Simulation summary

| formula | space group | case | functional | surface energy [J/m^2] |
|---|---|---|---|---|
| Ga11AlO18 | Cm | (20-1) surface | r2SCAN+rVV10 | 1.3 |
| ScTi$_{3}$N$_{2}$ | P6$_{3}$/mmc | (20-21) facet | r2SCAN meta-GGA | 2.0 |
| Be$_{7}$C$_{2}$N$_{2}$ | Pmma | (0 1 2) facet | r2SCAN meta-GGA | 1.2 |
| Ga$_{15}$Al$_{16}$Ge$_{2}$As$_{31}$ | R3m | (01-12) facet | r2SCAN meta-GGA | 0.9 |
| Ti$_{3}$Ir$_{2}$AlO | Fd-3m | (1 1 0) facet | DFT (PBEsol) | 2.4 |
| AgAuScInO4 | R3m | (10-17) slab | r2SCAN+rVV10 | 1.1 |
| LaThB$_{4}$C$_{2}$ | R-3m | (11-26) facet | r2SCAN meta-GGA | 1.5 |
| Ag$_{2}$CdGeSe$_{4}$ | I-4 | (1 0 3) facet | r2SCAN+rVV10 | 0.5 |